## Si (space group Ia-3), +1.2% uniaxial strain along [001]
MS0 results
energy relative to the unstrained cell: 1.484 meV/atom
uniaxial stress, positive in tension: 2.272 GPa

## Ti₃Te (space group Pm-3n, No. 223), under uniaxial strain of -1% in the [001] direction
PET-MAD-S 1.6 (machine-learned potential) results
energy relative to the unstrained cell: 1.010 meV/atom
uniaxial stress, positive in tension: -1.901 GPa

## zincblende InSb, biaxial ε∥ = +0.8%, (110) plane
LDA results
energy relative to the unstrained cell: 1.047 meV/atom
mean in-plane stress, positive in tension: 0.685 GPa

## RbAlP (space group C2/m), +1.6% uniaxial strain along [010]
PET-OMAD-S (machine-learned potential) results
energy relative to the unstrained cell: 1.114 meV/atom
uniaxial stress, positive in tension: 0.925 GPa

## stannite-type ZnCu₂GeSe₄, +2.25% (110) biaxial strain, out-of-plane dimension fixed
PBE0-1/3 results
energy relative to the unstrained cell: 10.14 meV/atom
mean in-plane stress, positive in tension: 3.142 GPa

## V₃WO₈ (space group Cmmm, No. 65), biaxial ε∥ = -1%, (001) plane
PET-OMat-S (machine-learned potential) results
energy relative to the unstrained cell: 1.870 meV/atom
mean in-plane stress, positive in tension: -2.776 GPa

## Zn₂Cu₄SiGeSe₆Te₂ (space group Pm, No. 6), +3.6% [010]/[100] shear strain
GAM results
energy relative to the unstrained cell: 2.648 meV/atom
shear stress: 0.950 GPa

## Ag₅SbS₄ (space group C2/m, No. 12), under uniaxial strain of +2% in the [100] direction
MACE-MPA-0 (machine-learned potential) results
energy relative to the unstrained cell: 0.721 meV/atom
uniaxial stress, positive in tension: 0.568 GPa

## wurtzite CdTe (space group P6₃mc, No. 186), biaxial ε∥ = +0.8%, (10-10) plane
bond-order (force field) results
energy relative to the unstrained cell: 0.845 meV/atom
mean in-plane stress, positive in tension: 0.481 GPa

## orthorhombic ZrCaO₃, under uniaxial strain of +1.6% in the [010] direction
rigid-ion Morse (force field) results
energy relative to the unstrained cell: 3.147 meV/atom
uniaxial stress, positive in tension: 4.803 GPa

## PtNa₂C₆N₆ (space group P-31m, No. 162), biaxial ε∥ = +0.5%, (0001) plane
PET-OMAD-S (machine-learned potential) results
energy relative to the unstrained cell: 0.047 meV/atom
mean in-plane stress, positive in tension: 0.095 GPa

## Zn₄Cd₂MgTe₇ (space group R3m, No. 160), biaxial ε∥ = -0.75%, (0001) plane
MACE-MPA-0 (machine-learned potential) results
energy relative to the unstrained cell: 0.897 meV/atom
mean in-plane stress, positive in tension: -0.598 GPa

## L10 IrTi, under uniaxial strain of -2.4% in the [001] direction
HSE12s+SOC results
remark: doubtful
energy relative to the unstrained cell: 8.189 meV/atom

## Mo2S2SeTe, sheet, +1.6% biaxial strain in its plane
LDA results
energy relative to the unstrained cell: 6.386 meV/atom
mean in-plane stress, positive in tension: 2.260 N/m

## ε-Ti2N (space group P42/mnm), +4.5% shear strain between [110] and [001]
GFN1-xTB (tight binding) results
energy relative to the unstrained cell: 6.632 meV/atom
shear stress: 3.811 GPa

## Al₂Ga₃InAs₂Sb₄ (space group P1, No. 1), under uniaxial strain of -1% in the [010] direction
r²SCAN results
energy relative to the unstrained cell: 0.816 meV/atom
uniaxial stress, positive in tension: -0.910 GPa

## SnSrO₃ (space group Imma, No. 74), under uniaxial strain of +2.4% in the [010] direction
PBEsol+D3(BJ) results
energy relative to the unstrained cell: 4.918 meV/atom
uniaxial stress, positive in tension: 4.832 GPa

## Cr₄NbTa₁₁ (space group Pm-3m, No. 221), under uniaxial strain of +1% in the [111] direction
PET-OMat-S (machine-learned potential) results
energy relative to the unstrained cell: 0.394 meV/atom
uniaxial stress, positive in tension: 0.735 GPa

## UBC (space group Cmcm, No. 63), +2.4% (001) biaxial strain, out-of-plane dimension fixed
PET-OMat-S (machine-learned potential) results
energy relative to the unstrained cell: 19.64 meV/atom
mean in-plane stress, positive in tension: 10.44 GPa

## Pd₃Fe₂Mn₂ (space group Imm2, No. 44), +6.75% [100]/[010] shear strain
PET-OMat-S (machine-learned potential) results
energy relative to the unstrained cell: 19.81 meV/atom
shear stress: 6.912 GPa

## NiO (space group R-3m, No. 166), under uniaxial strain of +1.5% in the [1-100] direction
rigid-ion Morse (force field) results
energy relative to the unstrained cell: 1.793 meV/atom
uniaxial stress, positive in tension: 4.180 GPa

## Cu₃Sr₂O₅ (space group Cmmm, No. 65), under uniaxial strain of +1.6% in the [100] direction
SevenNet-0 (machine-learned potential) results
energy relative to the unstrained cell: 1.710 meV/atom
uniaxial stress, positive in tension: 2.503 GPa

## AlCr₂Ta₂C₃ (space group P6₃/mmc, No. 194), biaxial ε∥ = +1%, (0001) plane
PET-OMat-S (machine-learned potential) results
energy relative to the unstrained cell: 3.148 meV/atom
mean in-plane stress, positive in tension: 4.249 GPa

## SnLa₄Se₃ (space group I4/mmm, No. 139), -2.25% uniaxial deformation along [110], cell otherwise fixed
PET-OMat-S (machine-learned potential) results
energy relative to the unstrained cell: 4.883 meV/atom
uniaxial stress, positive in tension: -2.340 GPa

## BaSrNH (space group Cm), -2% biaxial strain in the (010) plane
PBEsol results
energy relative to the unstrained cell: 4.118 meV/atom
mean in-plane stress, positive in tension: -1.540 GPa

## Pt₅Cr (space group P4/mmm, No. 123), biaxial ε∥ = -0.5%, (001) plane
PBEsol results
energy relative to the unstrained cell: 0.847 meV/atom
mean in-plane stress, positive in tension: -2.118 GPa

## Ga₄AgCuNi₆ (space group I4/mmm, No. 139), biaxial ε∥ = +1%, (100) plane
PET-MAD-S 1.6 (machine-learned potential) results
energy relative to the unstrained cell: 2.000 meV/atom
mean in-plane stress, positive in tension: 2.613 GPa

## tetragonal SrTiO3 (space group I4/mcm), +0.75% biaxial strain in the (110) plane
r²SCAN results
energy relative to the unstrained cell: 1.398 meV/atom
mean in-plane stress, positive in tension: 2.800 GPa

## Y2In4O9 (space group Cm), -1% biaxial strain in the (001) plane
r²SCAN results
energy relative to the unstrained cell: 2.660 meV/atom
mean in-plane stress, positive in tension: -3.077 GPa

## PtPdSi (space group Amm2), +1.5% uniaxial strain along [100]
PET-OMat-S (machine-learned potential) results
energy relative to the unstrained cell: 0.963 meV/atom
uniaxial stress, positive in tension: 1.454 GPa

## CuCo₅ (space group P2/m, No. 10), biaxial ε∥ = -3%, (010) plane
PET-OMat-S (machine-learned potential) results
energy relative to the unstrained cell: 22.34 meV/atom
mean in-plane stress, positive in tension: -11.11 GPa

## CrAgLiO₄ (space group I-4, No. 82), +3.6% uniaxial deformation along [001], cell otherwise fixed
LDA results
energy relative to the unstrained cell: 3.978 meV/atom
uniaxial stress, positive in tension: 2.569 GPa